Computed values

## trigonal Pt2Se3Te (space group P-3m1, trigonal)
r2SCAN+rVV10 results
average DOS within approximately ±0.4 eV of the Fermi level: 0.287 states/eV per atom

## trigonal Zr2VN3 (space group P-3m1, trigonal), Sn_Zr, 12.5% Sn
GGA-PBEsol results
remark: doubtful
average DOS within approximately ±0.4 eV of the Fermi level: 0.458 states/eV per atom

## monoclinic Nb2ZrTiO8 (space group Pm, monoclinic)
GGA-PBEsol results
average DOS within approximately ±0.4 eV of the Fermi level: 0.455 states/eV per atom
spin polarisation of the electronic states near the Fermi level: 31.48 %
maximum atom-resolved spin moment: 0.381 μB

## tetragonal HfZr2N3 (space group I4/mmm, tetragonal), neutral V_N (next to 1 Hf and 5 Zr), 30-atom cell
rev-vdW-DF2 results
average DOS within approximately ±0.4 eV of the Fermi level: 0.333 states/eV per atom

## Pd3AuSn2 (space group P-3m1)
revPBE results
average DOS within approximately ±0.4 eV of the Fermi level: 0.358 states/eV per atom

## monoclinic Pt5Cu3Al2 (space group C2/m, monoclinic)
GGA-PBEsol results
average DOS within approximately ±0.4 eV of the Fermi level: 0.495 states/eV per atom

## tetragonal CaFe2PAs (space group I4mm, tetragonal), neutral V_Fe, 25-atom cell
GGA-PBE results
average DOS within approximately ±0.4 eV of the Fermi level: 0.643 states/eV per atom

## hexagonal Ti5Ga4 (space group P63/mcm, hexagonal), In_Ga (9-fold site), 1 in 16
r²SCAN results
average DOS within approximately ±0.4 eV of the Fermi level: 0.925 states/eV per atom

## rhombohedral Nb2CN (space group R-3m, rhombohedral)
GGA-PBEsol results
average DOS within approximately ±0.4 eV of the Fermi level: 0.328 states/eV per atom

## SnGeSe4 (space group P2/m), neutral Se-on-Ge antisite, under +1.5% of biaxial strain in the (100) plane ({0001} on the underlying hexagonal axes), 24-atom cell
rev-vdW-DF2 results
average DOS within approximately ±0.4 eV of the Fermi level: 0.225 states/eV per atom

## HfZrTaSe6, two-dimensional (2D) nanosheet
GGA-PBEsol results
average DOS within approximately ±0.4 eV of the Fermi level: 0.326 states/eV per atom

## B27 TiSi, Bi_Si, 1 in 16
RPBE results
average DOS within approximately ±0.4 eV of the Fermi level: 0.453 states/eV per atom

## trigonal SnPt3S2Se6 (space group P3m1, trigonal)
GFN1-xTB (tight binding) results
average DOS within approximately ±0.4 eV of the Fermi level: 0.207 states/eV per atom

## monoclinic MnVInB2 (space group C2/m, monoclinic)
GGA-PBEsol results
average DOS within approximately ±0.4 eV of the Fermi level: 0.683 states/eV per atom
spin polarisation of the electronic states near the Fermi level: 3.75 %
maximum atom-resolved spin moment: 0.213 μB
ΔE_mix vs. Cmmm Mn2InB2 and Cmmm V2InB2: 14.35 meV/atom

## hexagonal TiCoGe (space group P-62m, hexagonal)
PW91 results
average DOS within approximately ±0.4 eV of the Fermi level: 0.815 states/eV per atom
spin polarisation of the electronic states near the Fermi level: 3.91 %
maximum atom-resolved spin moment: 0.187 μB

## monoclinic In5AlN4As2 (space group Cm, monoclinic)
SCAN results
average DOS within approximately ±0.4 eV of the Fermi level: 0.080 states/eV per atom